Relaxed structures from a DFT study of the aqueous equilibrium [Pt(H2O)4]²⁺ + Br⁻ ⇌ [PtBr(H2O)3]⁺ + H2O

They can include metastable forms and fragments. Learned potentials proposed many of the starting structures.

A dissolved species (1 Br, 6 H, 3 O and 1 Pt atoms, charge +1, singlet), relaxed in B3LYP-D4 in a continuum of water:
11
pbc="F F F"
Pt -0.049 0.289 -0.211
Br -0.554 2.417 -1.263
O 0.829 1.2 1.396
O -0.91 -0.746 -1.749
O 0.411 -1.585 0.651
H 0.245 1.196 2.179
H 1.063 2.135 1.244
H -1.447 -0.191 -2.346
H -0.247 -1.185 -2.316
H -0.381 -2.017 1.02
H 1.039 -1.512 1.393

A dissolved species (1 Br, 6 H, 3 O and 1 Pt atoms, charge +1, singlet), relaxed in B3LYP-D4 in a continuum of water:
11
pbc="F F F"
Pt -0.193 0.395 -0.088
Br -1.064 2.648 0.166
O 0.581 -1.553 -0.342
O -1.47 -0.327 1.335
O 1.068 1.02 -1.575
H -0.112 -2.235 -0.271
H 1.238 -1.772 0.343
H -2.29 0.195 1.425
H -1.064 -0.344 2.222
H 1.596 0.283 -1.935
H 1.712 1.69 -1.279

A dissolved species (1 Br, 6 H, 3 O and 1 Pt atoms, charge +1, singlet), relaxed in B3LYP-D4 in a continuum of water:
11
pbc="F F F"
Pt -0.352 -0.242 -0.184
Br -2.483 -0.759 -1.225
O 1.512 0.192 0.707
O -1.285 0.552 1.451
O 0.656 -1.087 -1.754
H -1.227 1.526 1.465
H 0.533 -0.605 -2.594
H 1.77 1.121 0.562
H -2.237 0.341 1.499
H 1.494 0.073 1.674
H 1.619 -1.112 -1.599

A dissolved species (1 Br, 6 H, 3 O and 1 Pt atoms, charge +1, singlet), relaxed in B3LYP-D4 in a continuum of water:
11
pbc="F F F"
Pt -0.221 0.413 0.033
Br -0.867 2.616 0.823
O 0.307 -1.508 -0.66
O -2.111 -0.298 0.371
O 1.661 1.08 -0.403
H 0.82 -2.007 0.002
H 0.865 -1.476 -1.458
H -2.366 -0.277 1.313
H -2.205 -1.228 0.09
H 2.339 0.646 0.15
H 1.778 2.039 -0.262

A dissolved species with 12 outer waters (1 Br, 30 H, 15 O and 1 Pt atoms, charge +1, singlet), relaxed in B3LYP-D4 in a continuum of water:
47
pbc="F F F"
Pt 2.191 -0.252 1.808
Br 3.653 1.506 0.935
O 1.939 0.778 3.567
O 2.423 -1.345 0.103
O 0.87 -1.698 2.554
H 1.01 1.239 3.547
H 2.604 1.475 3.701
H 2.151 -2.295 0.262
H 1.818 -0.986 -0.631
H -0.058 -1.328 2.421
H 1.006 -1.769 3.546
O -0.398 -1.552 -3.817
H -0.262 -2.508 -3.732
H 0.098 -1.149 -3.059
O 0.876 -0.338 -1.727
H 0.15 0.067 -1.18
H 1.417 0.428 -2.042
O 1.624 -3.774 0.853
H 0.92 -4.169 0.316
H 1.165 -3.309 1.582
O 2.545 1.741 -2.37
H 2.105 2.592 -2.525
H 2.943 1.827 -1.484
O -2.975 -0.75 -3.629
H -2.044 -1.097 -3.687
H -3.532 -1.519 -3.434
O -1.035 0.769 -0.177
H -0.619 1.605 0.132
H -1.815 1.021 -0.737
O -3.179 1.261 -1.771
H -3.122 2.089 -2.272
H -3.12 0.545 -2.451
O -1.426 -0.484 2.159
H -2.288 -0.92 2.235
H -1.386 -0.081 1.247
O 0.344 2.931 0.917
H 1.299 2.749 0.846
H 0.232 3.851 0.632
O 1.452 -1.579 5.132
H 0.704 -1.551 5.748
H 1.71 -0.647 4.999
O -0.375 1.81 3.358
H -0.228 2.33 2.534
H -0.889 1.026 3.057
O -3.699 0.829 -5.796
H -3.437 0.219 -5.069
H -3.361 0.412 -6.602
